First-principles data

Q: What does HSE06 on r2SCAN geometries give for a Zn atom (bonded to 4 O; 3.40 Å from the defect) at an O vacancy holding one H (charge +1; as H on metal; the missing O was bonded to 4 Zn; nearest metals Zn at 1.9 Å, Zn at 2.0 Å, Zn at 2.2 Å, Zn at 2.3 Å and Zn at 2.7 Å) in a-In-Zn-O (cation ratio In:Zn = 1:5) (remark: such values missed their lab check; a learned potential made the glass; the sign means little, as η is near 1)?
A: The C_Q (e²qQ/h) of ⁶⁷Zn is -22.5 MHz.

Task: estimate the DD-PBE0 on HSE06 geometries result for the Si_Al–V_N pair in wurtzite aluminum nitride (charge +1, spin 1/2, about Cs symmetry, nucleus: N with 4 Al at 1.88 to 1.90 Å, 4.88 Å from the atom with the most spin, mean of 2 alike).
Answer: isotropic part of the nitrogen-14 hyperfine tensor 13.7 MHz, dipolar hyperfine coupling T of ¹⁴N (A∥ = A_iso + 2T) 1.92 MHz, e²Qq/h (¹⁴N) 0.12 MHz and Voronoi spin population of the atom 0.042 electrons

Q: What does RPBE on r2SCAN geometries give for platinum diffusion by exchange with a vacancy in niobium monocarbide (NbC) in Fm-3m (Nb-site substitutional–vacancy pair, vacancy also on the Nb site) (remark: not checked against measurements; the ideal crystal is unstable in this method)?
A: The vacancy–solute binding energy, positive for attraction is 0.36 eV.

Task: estimate the rev-vdW-DF2 on r2SCAN+rVV10 geometries result for the reaction Si-O + CH3OH → Si-OCH3 + H-O of one molecule with one Si-O bond in low-k organosilicate glass (SiCOH) with a 1:1 CH3:Si ratio (Si22C22O33H66 supercell) (single typical site: bond length 1.63 Å, Si under attack with 3 O and 1 C neighbors, departing O with 2 Si neighbors and a bond angle of 148°) (remark: barely checked against measurements; the glass is a bond-switching model; probably about 0.2 eV too low, to judge by coupled cluster on molecules).
Answer: barrier height ΔE‡ relative to the infinitely separated molecule and glass 1.47 eV and reaction barrier measured from the molecule's most stable state beside the bond 1.71 eV

Q: What does HSE06 on r2SCAN geometries give for an O atom (bonded to 1 In and 3 Zn at 1.95 to 2.12 Å) in amorphous In-Ga-Zn oxide (In:Ga:Zn = 1:4:1) (defect-free, quenched sample 4) (remark: such values missed their lab check; a learned potential made the glass)?
A: The ¹⁷O quadrupole coupling constant (C_Q) is 2.19 MHz.

Q: What does transition-state theory on r2SCAN+rVV10 with PBEsol's prefactor give for a single N adatom on Ir(110) (remark: this method missed its lab check on barriers; the program warned about an electronic state; the slab's magnetism may be an artefact)?
A: The rate constant k_hop(25 °C) per path, second easiest direction is 7.6e-09 s⁻¹, the rate constant k_hop(100 °C) per path, second easiest direction is 0.00013 s⁻¹, the rate constant k_hop(250 °C) per path, second easiest direction is 9.2 s⁻¹ and the rate constant k_hop(400 °C) per path, second easiest direction is 4500 s⁻¹.

Q: What does TASK give for an As dangling bond (backed by two Ga and one In) with Se in place of the As near the interface of Al2O3 on In0.5Ga0.5As(110) (0.6 Å into the In0.5Ga0.5As from interface 1, its upper (110) face against Al2O3) (remark: one site in one model; one charge is only metastable; the same calculation in HSE06 missed its lab check)?
A: The thermodynamic charge transition level ε(+1/0) referenced to the In0.5Ga0.5As valence band maximum is -0.26 eV.

Q: What does PBEsol on r2SCAN+rVV10 geometries give for perovskite BaTiO3 with 1 Ca for Ba and 1 Hf for Ti in 8 formula units (one quasi-random cell, stress-free, space group R3m, pseudocubic axes a ≤ b ≤ c) (remark: not checked against measurements)?
A: The ⟨Z*aa⟩ of Ba is 2.79 e, the mean Ba BEC along b is 2.79 e, the Born effective charge along c averaged over all Ba ions is 2.79 e, the ⟨Z*aa⟩ of Ca is 2.59 e, the mean Ca BEC along b is 2.59 e and the Born effective charge along c averaged over all Ca ions is 2.59 e.

Q: What does r2SCAN on HSE06 geometries give for F on O's site next to N on O's site in HfO2 in Pca21 (charge +1, spin 1/2, on the O site with 3 Hf at a mean 2.10 Å and the O site with 3 Hf at a mean 2.10 Å, about C1 symmetry, nucleus: Hf with 5 O at 2.03 to 2.20 Å, 1 N at 2.16 Å and 1 F at 2.34 Å, 2.16 Å from the atom with the most spin) (remark: the electron may be partly the host's own)?
A: The Voronoi spin population of the atom is -0.009 electrons.

Task: estimate the r2SCAN result for iridium diffusion by exchange with a vacancy in tungsten disilicide (WSi2) in I4/mmm (W-site substitutional–vacancy pair, vacancy also on the W site) (remark: this method missed its lab check; may not be converged with the cell's size; an upper bound).
Answer: activation energy of diffusion at a fixed vacancy concentration 6.49 eV

Task: estimate the ωB97M-V/SMD//B3LYP-D4 result for aq. H2SO5 oxidation of GeH(OH)2-SiH3 (Ge-Si bond, SiGe cluster model) (multi-step oxidation pathway, 3 extra explicit waters, 1 mol L⁻¹ pre-associated etchant) (remark: this method missed its lab check; ωB97M-V's barriers for Ge and SiGe are far above those from measured etch rates).
Answer: maximum Gibbs energy rise from the reactants or any minimum to a later transition state at 25 °C 77.5 kJ mol⁻¹ and decadic logarithm of the Eyring–Polanyi rate per bond in s⁻¹ at 25 °C with the pre-formed etchant complex at 1 mol dm⁻³ -0.8

Q: What does r2SCAN+rVV10 give for an O vacancy with added NH near the interface of amorphous Al2O3 on monolayer MoS2 (1.5 Å into the amorphous Al2O3 from interface 1) (remark: one site in one model; this method missed its lab check)?
A: The nitrogen-hydrogen bond length, charge state 0 is 1.017 Å, the harmonic ν(N-H) at charge state 0 is 3482 cm-1, the anharmonic N–H stretch-mode frequency at charge state 0 is 3333 cm-1, the harmonic ω(N-D) at charge state 0 is 2545 cm-1 and the anharmonic ν(N-D), q = 0 is 2465 cm-1.